{"formula": "Sr2CrNpS6", "sg": "P21/c", "xc": "r2SCAN", "occupation n_3d per Cr atom": 4.7, "barycentre of the filled part of the Cr 3d band referenced to the valence band edge Ev [eV]": -2.24, "occupation n_6d per Np atom": 2.7, "occupation n_5f per Np atom": 4.0, "barycentre of the filled part of the Np 5f band referenced to the valence band edge Ev [eV]": -1.10, "occupation n_3p per S atom": 4.8}
{"formula": "Cs5BrF4", "sg": "C2/m", "xc": "r2SCAN+rVV10", "occupation n_5p per Cs atom": 5.9, "barycentre of the filled part of the Cs 5p band referenced to the valence band edge Ev [eV]": -6.32, "occupation n_4p per Br atom": 5.8, "barycentre of the filled part of the Br 4p band referenced to the valence band edge Ev [eV]": -0.42, "occupation n_2p per F atom": 5.8, "barycentre of the filled part of the F 2p band referenced to the valence band edge Ev [eV]": -1.31}
{"formula": "BiAu3Ba6", "sg": "P21/m", "xc": "r2SCAN", "occupation n_5p per Ba atom": 6.0, "barycentre of the filled part of the Ba 5p band referenced to the Fermi energy [eV]": -14.51, "occupation n_5d per Au atom": 9.9, "barycentre of the filled part of the Au 5d band referenced to the Fermi energy [eV]": -4.77, "occupation n_6s per Bi atom": 1.9, "barycentre of the filled part of the Bi 6s band referenced to the Fermi energy [eV]": -10.27}
{"formula": "In2PtBa3", "sg": "C2/c", "xc": "r2SCAN", "occupation n_5p per Ba atom": 6.0, "barycentre of the filled part of the Ba 5p band referenced to the Fermi energy [eV]": -14.16, "occupation n_5d per Pt atom": 9.4, "barycentre of the filled part of the Pt 5d band referenced to the Fermi energy [eV]": -2.72, "occupation n_5s per In atom": 1.5, "barycentre of the filled part of the In 5s band referenced to the Fermi energy [eV]": -5.31}